{"compound": "Sr2CuMnO3Se", "space_group": "P4/nmm", "method": "r²SCAN", "volume [Å³ per atom]": 15}